First-principles data

Crystal	Space group	Theory	Remark	ΔH_mix relative to NaI (Fm3̄m) and LiI (Fm3̄m) [meV atom⁻¹]
ordered Na₀.₇₅Li₀.₂₅I	#221	PBE+D3	doubtful: the cell and its end members may not have kept one structure	15.95